First-principles data

crystal; space group; functional; result
Hf3N; P6322; DFT (r2SCAN); "N NQCC (absolute value) 0.088 MHz; frequency of the uppermost N NQR line 0.066 MHz"
Ca2ZnBi2; Ibam; r²SCAN+rVV10; V/N 29.5 Å³/atom
Tm5V2O12; C2/m; r²SCAN+U; total magnetic moment μ_tot excluding 4f electrons 0.00 μB per formula unit
TlNpSe2Cl; P21/m; r²SCAN+rVV10; "electron effective mass along b 3.6 m₀; m_e* at 2° from c 18 m₀; electron effective mass at 2° from the normal to the bc plane 38 m₀"
LiFe2Br6; C2/c; hybrid DFT (HSE06); calculated minimum direct band gap 1.96 eV
NiGeF6; R-3; r²SCAN+U; 15 component of the elastic stiffness tensor in Voigt notation -11.0 GPa
Fe2P2O7·2H2O; P21/c; hybrid DFT (HSE06); calculated minimum direct band gap 4.08 eV
Na3PuV2Se6; C2/m; DFT (r2SCAN); occupied Se 4p band centre relative to the VBM -2.76 eV